Calculated properties

monoclinic ordered Sb₂AsTe₁.₅Se₀.₅ (Cm); r2SCAN+D3(BJ); mean distance from Te to its 3 nearest neighbours: 2.995 Å; mean distance from Se to its 3 nearest neighbours: 2.785 Å
tetragonal MgGa₂SiN₄ (I4̄2m), (100) surface plane, 11.4 Å film; PBEsol+D3(BJ); ionization energy: 5.77 eV
cubic Hf₆Zr₂N (Fm3̄m), (111) surface plane, 15.4 Å film; HSE06 hybrid DFT; density of states within about 0.2 eV of the Fermi level: 0.856 states/eV per atom
monoclinic Fr₃YLu₂S₆ (C2/m); HISS; bulk modulus: 48 GPa
Ca4AuSnN2 (Amm2), (010) surface, 7.0 Å film; DFT (PBEsol); density of states within about 0.2 eV of the Fermi level: 0.438 states/eV per atom
orthorhombic TaV₃Mo₄ (Pmmm), W replacing vanadium (site 1 of 2), 1 in 12; DFT-LDA; density of states within about 0.4 eV of the Fermi level: 0.773 states/eV per atom
rhombohedral ordered YSc₀.₇₅In₀.₂₅N₂ (R3m), neutral Y vacancy defect (site 4 of 4), 48-atom cell; DFT (PBEsol); calculated widest gap near the Fermi level: 0.732 eV; calculated gap between filled and empty levels: 0.000 eV
In2SnTe (I-42d), Zn substituting for In, 1 in 16; DFT-LDA (remark: doubtful: it includes the strain energy of another functional's geometry); substitution energy: 0.42 eV